First-principles data

| formula | space group | system | functional | remark | result |
|---|---|---|---|---|---|
| ZrN | Fm-3m | slip by 1/2[1-10] on (111) | DFT-r2SCAN | not checked against measurements | unstable stacking-fault energy, relaxed only along the normal 2089 mJ/m²; fractional slip displacement at the energy maximum, relaxed only along the plane normal 0.5; maximum restoring stress, relaxation along the plane normal only 28.65 GPa |
| BN | F-43m | slip by 1/6[11-2] on (111), in the glide set | LDA on r2SCAN geometries | not checked against measurements | unstable stacking-fault energy, relaxed only along the normal 3775 mJ/m²; generalized stacking fault energy (GSFE) at the end of the slip path, relaxed only normal to the fault plane 191 mJ/m² |
| MoSi2 | I4/mmm | slip by 1/2[1-11] on (110), between atomic planes 2.25 Å apart, under 2% tensile biaxial strain in the plane | RPBE on r2SCAN geometries | not checked against measurements | unstable stacking-fault energy, relaxed only along the normal 2072 mJ/m² |
| InAs | P63mc | slip by 1/3[1-100] on (0001), in the glide set | DFT-r2SCAN | not checked against measurements | unstable stacking-fault energy, relaxed only along the normal 1031 mJ/m²; fractional slip displacement at the energy maximum, relaxed only along the plane normal 0.5; maximum restoring stress, relaxation along the plane normal only 13.57 GPa; generalized stacking fault energy (GSFE) at the end of the slip path, relaxed only normal to the fault plane -14.7 mJ/m² |
| germanium (Ge) | Fd3̄m, no. 227 | 1/6[112̄](111) slip, slip between the narrowly spaced planes (glide set), biaxial in-plane strain of +2% | DFT-r2SCAN | not checked against measurements | unstable stacking-fault energy, relaxed only along the normal 1529 mJ/m²; fractional slip displacement at the energy maximum, relaxed only along the plane normal 0.5; maximum restoring stress, relaxation along the plane normal only 20.56 GPa; generalized stacking fault energy (GSFE) at the end of the slip path, relaxed only normal to the fault plane 90.9 mJ/m² |
| zinc monoselenide (ZnSe) | F4̄3m, no. 216 | 1/6[112̄](111) slip, slip between the narrowly spaced planes (glide set), biaxial in-plane strain of +2% | PBEsol on r2SCAN geometries | not checked against measurements | unstable stacking-fault energy, relaxed only along the normal 679 mJ/m²; generalized stacking fault energy (GSFE) at the end of the slip path, relaxed only normal to the fault plane 24.2 mJ/m² |
| indium monophosphide (InP) | F4̄3m, no. 216 | 1/2[11̄0](111) slip, shuffle set, 2% biaxial tensile strain in the slip plane | LDA on r2SCAN geometries | not checked against measurements | unstable SFE with both in-plane and out-of-plane relaxation 872 mJ/m² |
| ZnCu | Pm3̄m, no. 221 | 1/2[11̄1](110) slip | LDA on r2SCAN geometries | not checked against measurements | unstable stacking-fault energy, relaxed only along the normal 445 mJ/m²; generalized stacking fault energy (GSFE) at the end of the slip path, relaxed only normal to the fault plane 108 mJ/m² |
| Ti2AlN | P63/mmc | slip by 1/3[2-1-10] on (01-10), between atomic planes 0.86 Å apart | DFT-r2SCAN | not checked against measurements | unstable stacking-fault energy, relaxed only along the normal 3090 mJ/m²; fractional slip displacement at the energy maximum, relaxed only along the plane normal 0.5; maximum restoring stress, relaxation along the plane normal only 33.08 GPa |
| elemental silicon (Si) | Fd3̄m, no. 227 | 1/2[11̄0](111) slip, shuffle set, ε_xx = ε_yy = −2% with x and y in the slip plane | DFT-r2SCAN | not checked against measurements | unstable stacking-fault energy, relaxed only along the normal 1754 mJ/m²; fractional slip displacement at the energy maximum, relaxed only along the plane normal 0.5; maximum restoring stress, relaxation along the plane normal only 15.52 GPa |
| BAs | F-43m | slip by 1/2[1-10] on (111), in the shuffle set, with 2×10²⁰ free electrons per cm³ | PBEsol on r2SCAN geometries | not checked against measurements | unstable SFE with both in-plane and out-of-plane relaxation 2636 mJ/m² |
| zinc telluride (ZnTe) | F4̄3m, no. 216 | 1/2[11̄0](111) slip, shuffle plane, 3% tension along the slip-plane normal, work done against that constant stress included | LDA on r2SCAN geometries | not checked against measurements | unstable SFE with both in-plane and out-of-plane relaxation 703 mJ/m² |
| elemental tantalum (Ta) | Im3̄m, no. 229 | 1/2[111̄](112) slip | RPBE on r2SCAN geometries | not checked against measurements | unstable stacking-fault energy, relaxed only along the normal 810 mJ/m² |
| CdSe | P63mc | slip by 1/3[-1-123] on (11-22), between atomic planes 1.39 Å apart | PBEsol on r2SCAN geometries | not checked against measurements | unstable stacking-fault energy, relaxed only along the normal 865 mJ/m² |
| elemental ruthenium (Ru) | Fm3̄m, no. 225 | 1/6[112̄](111) slip, slip on the plane next to an existing intrinsic fault, twin nucleation | RPBE on r2SCAN geometries | not checked against measurements | unstable stacking fault energy (also relaxed sideways, relative to the perfect crystal) 182 mJ/m² |
| zinc monosulfide (ZnS) | F4̄3m, no. 216 | 1/2[11̄0](111) slip, on the shuffle plane, electron density n_e = 10×10²⁰ /cm³ (free carriers) | DFT-r2SCAN | not checked against measurements | unstable SFE with both in-plane and out-of-plane relaxation 671 mJ/m²; fractional slip displacement at the energy maximum, with lateral as well as normal relaxation 0.5 |